formula; symmetry; system; method; remark; result
La₃In₂Ge; P3̄m1, #164; -; optB88-vdW; -; mean density of states in a window of roughly ±0.2 eV centred on EF 0.566 states/eV per atom
ScIrAg₆; Fm3̄m, #225; -; DFT-HSE06; -; calculated band gap 0.0 eV
Rb₂VCl₃F; Immm, #71; +2.4% uniaxial strain along [001], other dimensions held; DFT-PBEsol; not the ground state; "maximum site-projected spin moment 2.320 μ_B; elastic strain energy 1.847 meV atom⁻¹; uniaxial stress (tension positive) 0.922 GPa"
Pb2Cd2S3Te; Pm; +4.5% uniaxial strain along [010]; DFT-PBEsol; without LO-TO splitting; maximum zone-center phonon frequency (no LO-TO splitting) 288 1/cm
ZrRuCoP₂; I4̄m2, #119; -; DFT-PBEsol; -; "elastic constant C33 370.3 GPa; elastic constant C44 76.92 GPa; Drude ħω_p (rms average over x, y and z) 4.658 eV; bare in-plane plasma frequency ωp,ab 4.008 eV; ħω_p,c 5.742 eV; bulk resistivity × MFP, directional mean 12.29 10⁻¹⁶ Ω m²"
Li₂CdSnSe₄; I4̄2m, #121; -; DFT-HSE06; -; formation energy -0.9 eV/atom
K3NaAg2Te3; Amm2; -; DFT-HSE06; -; calculated band gap 1.1 eV
SrZn₅; P6/mmm, #191; on the lattice of SrPt5; DFT-r2SCAN; -; "mean nearest-neighbour distance 2.764 angstrom; avg. 1NN shell distance (Zn site) 2.700 angstrom"
WMn₂Ga; P4/mmm, #123; -; DFT-PBEsol; -; "length of lattice vector a 2.974 angstrom; unit cell dimension c 5.656 angstrom; ρ 12.06 g/cm^3; mean nearest-neighbour distance 2.533 angstrom; avg. distance from Mn to its 12 NNs 2.657 angstrom"
palladium monogermanide (PdGe); P2₁3, #198; at 15 GPa; PET-OMAD-S (machine-learned potential); -; min. optical phonon freq. at Γ (imag. as negative) 75.21 1/cm
Cu₃InGa₂Te₆; Cm, #8; -; PET-OMAD-S (machine-learned potential); -; "isotropic shear modulus μ (Hill approximation) 19.06 GPa; Young's modulus E in the Hill approximation 50.67 GPa; highest Γ-point phonon frequency of the simulation cell 227.7 1/cm; ΔE_mix vs. R3m CuGaTe₂ and R3m CuInTe₂ -0.763 meV atom⁻¹; Hill-averaged Poisson ratio 0.330; longitudinal sound speed in the polycrystalline material 3.533 km/s"
Co₃CuAl₂; P4mm, #99; +3% biaxial strain in the (001) plane; DFT-PBEsol; -; "mean density of states in a window of roughly ±0.2 eV centred on EF 0.745 states/eV per atom; spin polarization near the Fermi level -33.49 %; maximum site-projected spin moment 1.415 μ_B; elastic strain energy 9.567 meV atom⁻¹; mean in-plane normal stress in the tension-positive convention 4.337 GPa"